{"formula": "amorphous gallium-zinc oxide (5:1 Ga:Zn)", "case": "O atom (neighbours Ga at 1.82 Å (which has 4 O), Zn at 1.99 Å (5 O), Zn at 2.04 Å (6 O), Ga at 2.29 Å (5 O)), defect-free, melt-quenched sample 3, broadened by 1 eV, energy scale aligned to the experimental peak of ZnO", "xc": "r2SCAN with half a core hole", "remark": "such values missed their lab check; a learned potential made the glass", "photon energy at which the O K-edge absorption cross section first reaches 0.25 Mb [eV]": 532.30, "O K-edge absorption centroid position in the 528–548 eV window [eV]": 539.17, "O K-edge XANES peak energy (peak 1 of 2) [eV]": 534.9, "O K-edge XAS peak position (peak 2 of 2) [eV]": 540.9}
{"formula": "amorphous indium-gallium oxide (2:1 In:Ga)", "case": "O atom (of a hydroxyl; neighbours Ga at 1.91 Å (which has 5 O), Ga at 2.08 Å (5 O), In at 2.52 Å (6 O); H at 0.978 Å; 0.98 Å from the defect) at interstitial H (charge +1; as a hydroxyl; nearest metals Ga at 2.4 Å, In at 2.4 Å, Ga at 2.6 Å, Ga at 2.6 Å and In at 2.8 Å), 1 eV broadening applied, energy calibrant: measured ZnO peak", "xc": "LAK with a full core hole on r2SCAN geometries", "remark": "such values missed their lab check; a learned potential made the glass; includes a lasting rearrangement of the glass", "photon energy at which the O K-edge absorption cross section first reaches 0.25 Mb [eV]": 534.09, "O K-edge absorption centroid position in the 528–548 eV window [eV]": 539.48, "O K-edge XANES peak energy (peak 1 of 2) [eV]": 536.5, "O K-edge XAS peak position (peak 2 of 2) [eV]": 539.5}
{"formula": "InGaZnO₄ quenched into the amorphous state at 270 K ps⁻¹", "case": "O atom (neighbours Zn at 1.85 Å (which has 3 O), In at 2.03 Å (4 O), In at 2.22 Å (6 O); 3.19 Å from the defect) at an O vacancy (charge +2; the missing O was bonded to 2 In and 1 Zn; nearest metals Zn at 2.0 Å, In at 2.0 Å, In at 2.6 Å, Ga at 3.1 Å and Ga at 3.2 Å), 1 eV broadening applied, energy calibrant: measured ZnO peak", "xc": "LAK with a full core hole on r2SCAN geometries", "remark": "such values missed their lab check; a learned potential made the glass", "photon energy at which the O K-edge absorption cross section first reaches 0.25 Mb [eV]": 530.73, "O K-edge absorption centroid position in the 528–548 eV window [eV]": 538.35, "O K-edge XANES peak energy (peak 1 of 3) [eV]": 533.7, "O K-edge XAS peak position (peak 2 of 3) [eV]": 539.7, "oxygen K-edge NEXAFS peak position (3rd peak out of 3) [eV]": 543.5}
{"formula": "amorphous In-Ga-Zn oxide (In:Ga:Zn = 4:1:1)", "case": "O atom (neighbours Ga at 1.93 Å (which has 4 O), In at 2.11 Å (5 O), In at 2.13 Å (5 O), In at 2.24 Å (6 O)), defect-free, quenched sample 5, 1 eV broadening, energy scale calibrated to ZnO's measured peak", "xc": "r2SCAN with a full core hole", "remark": "such values missed their lab check; a learned potential made the glass", "photon energy at which the O K-edge absorption cross section first reaches 0.25 Mb [eV]": 531.72, "O K-edge absorption centroid position in the 528–548 eV window [eV]": 538.86, "O K-edge XANES peak energy (peak 1 of 5) [eV]": 534.1, "O K-edge XAS peak position (peak 2 of 5) [eV]": 536.6, "oxygen K-edge NEXAFS peak position (3rd peak out of 5) [eV]": 539.0, "energy of the 4th of 5 peaks in the oxygen K-edge X-ray absorption spectrum [eV]": 544.2}
{"formula": "amorphous In₂O₃ (a-In₂O₃)", "case": "O atom (neighbours In at 2.11 Å (which has 5 O), In at 2.18 Å (5 O), In at 2.27 Å (6 O), In at 2.27 Å (6 O); 2.71 Å from the defect) at an O vacancy (charge 0; the missing O was bonded to 4 In; nearest metals In at 2.0 Å, In at 2.1 Å, In at 2.3 Å, In at 2.8 Å and In at 3.4 Å), 1 eV broadening applied, energy calibrant: measured ZnO peak", "xc": "r2SCAN with a full core hole", "remark": "such values missed their lab check; a learned potential made the glass; the structure isn't a minimum in HSE06; it may ionize in a larger cell", "photon energy at which the O K-edge absorption cross section first reaches 0.25 Mb [eV]": 531.39, "O K-edge absorption centroid position in the 528–548 eV window [eV]": 537.98, "O K-edge XANES peak energy (peak 1 of 3) [eV]": 533.7, "O K-edge XAS peak position (peak 2 of 3) [eV]": 536.3, "oxygen K-edge NEXAFS peak position (3rd peak out of 3) [eV]": 539.2}
{"formula": "amorphous gallium-zinc oxide (2:1 Ga:Zn)", "case": "O atom (neighbours Ga at 1.80 Å (which has 4 O), Zn at 1.88 Å (4 O), Ga at 2.02 Å (5 O)), defect-free, melt-quenched sample 1, broadened by 1 eV, energy scale aligned to the experimental peak of ZnO", "xc": "r2SCAN with half a core hole", "remark": "such values missed their lab check; a learned potential made the glass", "photon energy at which the O K-edge absorption cross section first reaches 0.25 Mb [eV]": 532.40, "O K-edge absorption centroid position in the 528–548 eV window [eV]": 539.38, "O K-edge XANES peak energy (peak 1 of 3) [eV]": 534.9, "O K-edge XAS peak position (peak 2 of 3) [eV]": 538.8, "oxygen K-edge NEXAFS peak position (3rd peak out of 3) [eV]": 544.2}
{"formula": "amorphous indium gallium zinc oxide with an atomic ratio of In:Ga:Zn = 1:1:2", "case": "O atom (neighbours Ga at 1.95 Å (which has 4 O), Zn at 2.05 Å (4 O), Ga at 2.14 Å (3 O), Ga at 2.19 Å (5 O); 2.92 Å from the defect) at an O vacancy (charge 0; the missing O was bonded to 2 Ga and 1 Zn; nearest metals Ga at 1.5 Å, Ga at 1.8 Å, Ga at 3.2 Å, Zn at 3.3 Å and Zn at 3.4 Å), 1 eV broadening applied, energy calibrant: measured ZnO peak", "xc": "r2SCAN with half a core hole", "remark": "such values missed their lab check; a learned potential made the glass; includes a lasting rearrangement of the glass", "photon energy at which the O K-edge absorption cross section first reaches 0.25 Mb [eV]": 532.30, "O K-edge absorption centroid position in the 528–548 eV window [eV]": 538.40, "O K-edge XANES peak energy (peak 1 of 4) [eV]": 534.4, "O K-edge XAS peak position (peak 2 of 4) [eV]": 539.0, "oxygen K-edge NEXAFS peak position (3rd peak out of 4) [eV]": 541.9, "energy of the 4th of 4 peaks in the oxygen K-edge X-ray absorption spectrum [eV]": 544.3}
{"formula": "amorphous gallium-zinc oxide (1:1 Ga:Zn)", "case": "mean spectrum of 8 random O atoms, defect-free, melt-quenched sample 8, broadened by 1 eV, energy scale aligned to the experimental peak of ZnO", "xc": "LAK with a full core hole on r2SCAN geometries", "remark": "such values missed their lab check; a learned potential made the glass", "photon energy at which the O K-edge absorption cross section first reaches 0.25 Mb [eV]": 532.44, "O K-edge absorption centroid position in the 528–548 eV window [eV]": 538.49, "O K-edge NEXAFS peak energy (sole peak) [eV]": 534.7}
{"formula": "amorphous indium gallium zinc oxide with an atomic ratio of In:Ga:Zn = 2:1:1", "case": "O atom (neighbours Ga at 1.83 Å (which has 4 O), Ga at 1.91 Å (5 O), In at 2.07 Å (6 O)), defect-free, melt-quenched sample 6, broadened by 1 eV, energy scale aligned to the experimental peak of ZnO", "xc": "r2SCAN with a full core hole", "remark": "such values missed their lab check; a learned potential made the glass", "photon energy at which the O K-edge absorption cross section first reaches 0.25 Mb [eV]": 532.43, "O K-edge absorption centroid position in the 528–548 eV window [eV]": 538.81, "O K-edge XANES peak energy (peak 1 of 3) [eV]": 534.6, "O K-edge XAS peak position (peak 2 of 3) [eV]": 536.5, "oxygen K-edge NEXAFS peak position (3rd peak out of 3) [eV]": 540.1}
{"formula": "amorphous In-Ga-Zn oxide (In:Ga:Zn = 5:1:3)", "case": "O atom (neighbours Zn at 1.92 Å (which has 4 O), Zn at 1.97 Å (4 O), Zn at 2.00 Å (4 O), In at 2.32 Å (6 O)), defect-free, quenched sample 5, 1 eV broadening, energy scale calibrated to ZnO's measured peak", "xc": "r2SCAN with a full core hole", "remark": "such values missed their lab check; a learned potential made the glass", "photon energy at which the O K-edge absorption cross section first reaches 0.25 Mb [eV]": 532.03, "O K-edge absorption centroid position in the 528–548 eV window [eV]": 538.60, "O K-edge XANES peak energy (peak 1 of 2) [eV]": 534.7, "O K-edge XAS peak position (peak 2 of 2) [eV]": 545.0}
{"formula": "amorphous indium gallium zinc oxide with an atomic ratio of In:Ga:Zn = 2:1:2", "case": "O atom (neighbours Ga at 1.87 Å (which has 4 O), In at 2.08 Å (5 O), In at 2.19 Å (6 O); 3.76 Å from the defect) at an O vacancy (charge 0; the missing O was bonded to 2 In, 1 Ga and 1 Zn; nearest metals Zn at 1.5 Å, Ga at 1.6 Å, In at 2.7 Å, In at 2.7 Å and Zn at 3.2 Å), 1 eV broadening applied, energy calibrant: measured ZnO peak", "xc": "r2SCAN with half a core hole", "remark": "such values missed their lab check; a learned potential made the glass", "photon energy at which the O K-edge absorption cross section first reaches 0.25 Mb [eV]": 531.64, "O K-edge absorption centroid position in the 528–548 eV window [eV]": 538.51, "O K-edge XANES peak energy (peak 1 of 3) [eV]": 533.5, "O K-edge XAS peak position (peak 2 of 3) [eV]": 537.8, "oxygen K-edge NEXAFS peak position (3rd peak out of 3) [eV]": 546.3}
{"formula": "amorphous indium gallium zinc oxide with an atomic ratio of In:Ga:Zn = 5:1:6", "case": "random O atom, undefected", "xc": "r2SCAN with a full core hole", "remark": "such values missed their lab check; a learned potential made the glass", "mean O K-edge absorption threshold energy over the 10 sites coordinated to 3 In and 1 Zn (defined at 0.25 Mb, 1 eV broadening, energy axis calibrated on the measured ZnO peak) [eV]": 531.59, "⟨E_onset⟩ of the O K edge (mean of 3 sites coordinated to 4 In, σ_abs = 0.25 Mb, broadening 1 eV, aligned to exp. ZnO peak) [eV]": 531.46, "site-averaged O K-edge XANES onset energy (5 sites with 1 In, 1 Ga, and 2 Zn nearest neighbors, 0.25 Mb cross-section criterion, 1 eV broadening, energy scale aligned with the measured ZnO peak) [eV]": 532.22, "mean O K-edge absorption threshold energy over the 3 sites coordinated to 1 In and 2 Zn (defined at 0.25 Mb, 1 eV broadening, energy axis calibrated on the measured ZnO peak) [eV]": 531.51, "mean O K-edge absorption threshold energy over the 7 sites coordinated to 1 In and 3 Zn (defined at 0.25 Mb, 1 eV broadening, energy axis calibrated on the measured ZnO peak) [eV]": 531.86, "⟨E_onset⟩ of the O K edge (mean of 3 sites coordinated to 4 Zn, σ_abs = 0.25 Mb, broadening 1 eV, aligned to exp. ZnO peak) [eV]": 532.11}
{"formula": "amorphous indium-zinc oxide (1:5 In:Zn)", "case": "O atom (neighbours Zn at 1.97 Å (which has 4 O), Zn at 1.98 Å (5 O), Zn at 2.07 Å (4 O), In at 2.16 Å (5 O); 2.86 Å from the defect) at an O vacancy (charge +2; the missing O was bonded to 2 In and 2 Zn; nearest metals In at 1.8 Å, Zn at 2.2 Å, Zn at 2.5 Å, In at 2.9 Å and Zn at 3.2 Å), 1 eV broadening applied, energy calibrant: measured ZnO peak", "xc": "LAK with a full core hole on r2SCAN geometries", "remark": "such values missed their lab check; a learned potential made the glass", "photon energy at which the O K-edge absorption cross section first reaches 0.25 Mb [eV]": 530.14, "O K-edge absorption centroid position in the 528–548 eV window [eV]": 538.67, "O K-edge XANES peak energy (peak 1 of 5) [eV]": 530.3, "O K-edge XAS peak position (peak 2 of 5) [eV]": 535.0, "oxygen K-edge NEXAFS peak position (3rd peak out of 5) [eV]": 538.3, "energy of the 4th of 5 peaks in the oxygen K-edge X-ray absorption spectrum [eV]": 542.4}
{"formula": "amorphous In-Ga-Zn oxide (In:Ga:Zn = 2:3:1)", "case": "O atom (neighbours Ga at 1.90 Å (which has 5 O), Ga at 2.01 Å (5 O), In at 2.17 Å (6 O), Ga at 2.19 Å (5 O); 2.4 Å from the defect) at an O vacancy (charge +2; the missing O was bonded to 1 In and 2 Ga; nearest metals In at 2.1 Å, Ga at 2.3 Å, Ga at 2.5 Å, Ga at 2.6 Å and Ga at 3.5 Å), 1 eV broadening, energy scale calibrated to ZnO's measured peak", "xc": "r2SCAN with a full core hole", "remark": "such values missed their lab check; a learned potential made the glass", "photon energy at which the O K-edge absorption cross section first reaches 0.25 Mb [eV]": 532.34, "O K-edge absorption centroid position in the 528–548 eV window [eV]": 538.72, "O K-edge XANES peak energy (peak 1 of 2) [eV]": 534.8, "O K-edge XAS peak position (peak 2 of 2) [eV]": 540.8}
{"formula": "amorphous indium-zinc oxide (1:3 In:Zn)", "case": "O atom (neighbours Zn at 2.04 Å (which has 4 O), Zn at 2.12 Å (5 O), In at 2.14 Å (6 O), In at 2.17 Å (5 O)), defect-free, melt-quenched sample 5, broadened by 1 eV, energy scale aligned to the experimental peak of ZnO", "xc": "r2SCAN with half a core hole", "remark": "such values missed their lab check; a learned potential made the glass", "photon energy at which the O K-edge absorption cross section first reaches 0.25 Mb [eV]": 531.38, "O K-edge absorption centroid position in the 528–548 eV window [eV]": 538.25, "O K-edge XANES peak energy (peak 1 of 3) [eV]": 533.7, "O K-edge XAS peak position (peak 2 of 3) [eV]": 538.3, "oxygen K-edge NEXAFS peak position (3rd peak out of 3) [eV]": 539.8}
{"formula": "amorphous In-Ga-Zn oxide (In:Ga:Zn = 2:1:3)", "case": "O atom (neighbours Zn at 1.90 Å (which has 4 O), Zn at 1.98 Å (4 O), Zn at 2.00 Å (4 O), Ga at 2.11 Å (5 O)), defect-free, quenched sample 3, 1 eV broadening, energy scale calibrated to ZnO's measured peak", "xc": "LAK with a full core hole on r2SCAN geometries", "remark": "such values missed their lab check; a learned potential made the glass", "photon energy at which the O K-edge absorption cross section first reaches 0.25 Mb [eV]": 531.91, "O K-edge absorption centroid position in the 528–548 eV window [eV]": 538.75, "O K-edge XANES peak energy (peak 1 of 3) [eV]": 534.7, "O K-edge XAS peak position (peak 2 of 3) [eV]": 537.9, "oxygen K-edge NEXAFS peak position (3rd peak out of 3) [eV]": 544.0}
{"formula": "amorphous indium gallium zinc oxide with an atomic ratio of In:Ga:Zn = 1:2:1", "case": "O atom (neighbours Ga at 1.83 Å (which has 4 O), Ga at 1.86 Å (4 O), Zn at 2.02 Å (4 O)), defect-free, melt-quenched sample 6, broadened by 1 eV, energy scale aligned to the experimental peak of ZnO", "xc": "r2SCAN with a full core hole", "remark": "such values missed their lab check; a learned potential made the glass", "photon energy at which the O K-edge absorption cross section first reaches 0.25 Mb [eV]": 532.51, "O K-edge absorption centroid position in the 528–548 eV window [eV]": 538.72, "O K-edge XANES peak energy (peak 1 of 2) [eV]": 534.7, "O K-edge XAS peak position (peak 2 of 2) [eV]": 537.1}
{"formula": "amorphous indium-zinc oxide (1:2 In:Zn)", "case": "hydroxyl's O at interstitial H (charge +1)", "xc": "LAK with a full core hole on r2SCAN geometries", "remark": "such values missed their lab check; a learned potential made the glass; some sites aren't minima in HSE06; some sites include a lasting rearrangement of the glass", "27-site average of the O K-shell photoabsorption threshold Eth (0.25 Mb crossing, 1 eV smearing, calibrated to the experimental ZnO peak position) [eV]": 533.38, "minimum O K-edge absorption onset over 27 sites (cross-section threshold 0.25 Mb, 1 eV broadening, calibrated to the measured ZnO peak) [eV]": 532.78, "highest O K-edge XAS onset energy among 27 sites (at a cross section of 0.25 Mb, broadened by 1 eV, aligned to the experimental ZnO peak) [eV]": 533.94, "1σ width of the distribution of O K-edge absorption onset energies over 27 sites [eV]": 0.28, "⟨E_onset⟩ of the O K edge (mean of 3 sites coordinated to 2 In, σ_abs = 0.25 Mb, broadening 1 eV, aligned to exp. ZnO peak) [eV]": 533.13, "mean O K-edge absorption threshold energy over the 6 sites coordinated to 2 In and 1 Zn (defined at 0.25 Mb, 1 eV broadening, energy axis calibrated on the measured ZnO peak) [eV]": 533.40}
{"formula": "amorphous indium gallium zinc oxide with an atomic ratio of In:Ga:Zn = 3:2:1", "case": "O atom (neighbours Ga at 2.02 Å (which has 5 O), In at 2.09 Å (5 O), In at 2.12 Å (4 O), In at 2.35 Å (6 O)), defect-free, melt-quenched sample 5, broadened by 1 eV, energy scale aligned to the experimental peak of ZnO", "xc": "r2SCAN with half a core hole", "remark": "such values missed their lab check; a learned potential made the glass", "photon energy at which the O K-edge absorption cross section first reaches 0.25 Mb [eV]": 531.74, "O K-edge absorption centroid position in the 528–548 eV window [eV]": 538.58, "O K-edge XANES peak energy (peak 1 of 4) [eV]": 533.1, "O K-edge XAS peak position (peak 2 of 4) [eV]": 535.9, "oxygen K-edge NEXAFS peak position (3rd peak out of 4) [eV]": 537.4, "energy of the 4th of 4 peaks in the oxygen K-edge X-ray absorption spectrum [eV]": 539.8}
{"formula": "amorphous In-Zn oxide (In:Zn = 5:1)", "case": "O atom (neighbours In at 2.08 Å (which has 6 O), In at 2.17 Å (6 O), In at 2.28 Å (5 O), In at 2.29 Å (6 O)), defect-free, quenched sample 7, 1 eV broadening, energy scale calibrated to ZnO's measured peak", "xc": "r2SCAN with a full core hole", "remark": "such values missed their lab check; a learned potential made the glass", "photon energy at which the O K-edge absorption cross section first reaches 0.25 Mb [eV]": 531.74, "O K-edge absorption centroid position in the 528–548 eV window [eV]": 538.09, "O K-edge XANES peak energy (peak 1 of 2) [eV]": 533.4, "O K-edge XAS peak position (peak 2 of 2) [eV]": 537.2}
{"formula": "amorphous indium gallium zinc oxide with an atomic ratio of In:Ga:Zn = 1:1:4", "case": "O atom (of those within 4 Å) whose 1s level changes most at an O vacancy (charge +2)", "xc": "r2SCAN with a full core hole", "remark": "such values missed their lab check; a learned potential made the glass; some sites include a lasting rearrangement of the glass", "24-site average of the O K-shell photoabsorption threshold Eth (0.25 Mb crossing, 1 eV smearing, calibrated to the experimental ZnO peak position) [eV]": 531.93, "minimum O K-edge absorption onset over 24 sites (cross-section threshold 0.25 Mb, 1 eV broadening, calibrated to the measured ZnO peak) [eV]": 531.12, "highest O K-edge XAS onset energy among 24 sites (at a cross section of 0.25 Mb, broadened by 1 eV, aligned to the experimental ZnO peak) [eV]": 533.11, "1σ width of the distribution of O K-edge absorption onset energies over 24 sites [eV]": 0.51, "mean O K-edge absorption threshold energy over the 4 sites coordinated to 1 Ga and 3 Zn (defined at 0.25 Mb, 1 eV broadening, energy axis calibrated on the measured ZnO peak) [eV]": 532.26, "site-averaged O K-edge XANES onset energy (5 sites with 1 In, 1 Ga, and 1 Zn nearest neighbors, 0.25 Mb cross-section criterion, 1 eV broadening, energy scale aligned with the measured ZnO peak) [eV]": 531.68}
{"formula": "amorphous indium-gallium oxide (1:2 In:Ga)", "case": "O atom (neighbours Ga at 1.87 Å (which has 4 O), Ga at 1.95 Å (6 O), In at 2.14 Å (5 O)), defect-free, melt-quenched sample 7, broadened by 1 eV, energy scale aligned to the experimental peak of ZnO", "xc": "r2SCAN with a full core hole", "remark": "such values missed their lab check; a learned potential made the glass", "photon energy at which the O K-edge absorption cross section first reaches 0.25 Mb [eV]": 532.05, "O K-edge absorption centroid position in the 528–548 eV window [eV]": 538.70, "O K-edge XANES peak energy (peak 1 of 3) [eV]": 534.2, "O K-edge XAS peak position (peak 2 of 3) [eV]": 538.1, "oxygen K-edge NEXAFS peak position (3rd peak out of 3) [eV]": 543.0}
{"formula": "amorphous indium gallium zinc oxide with an atomic ratio of In:Ga:Zn = 1:3:6", "case": "O atom (neighbours Ga at 1.90 Å (which has 4 O), Zn at 1.97 Å (4 O), Zn at 2.02 Å (4 O), Zn at 2.09 Å (4 O); 1.88 Å from the defect) at an O vacancy (charge +2; the missing O was bonded to 1 Ga and 2 Zn; nearest metals Zn at 1.8 Å, Ga at 2.4 Å, Zn at 2.5 Å, Zn at 2.7 Å and Ga at 2.8 Å), 1 eV broadening applied, energy calibrant: measured ZnO peak", "xc": "LAK with a full core hole on r2SCAN geometries", "remark": "such values missed their lab check; a learned potential made the glass; includes a lasting rearrangement of the glass", "photon energy at which the O K-edge absorption cross section first reaches 0.25 Mb [eV]": 532.48, "O K-edge absorption centroid position in the 528–548 eV window [eV]": 538.39, "O K-edge XANES peak energy (peak 1 of 3) [eV]": 533.7, "O K-edge XAS peak position (peak 2 of 3) [eV]": 539.6, "oxygen K-edge NEXAFS peak position (3rd peak out of 3) [eV]": 545.7}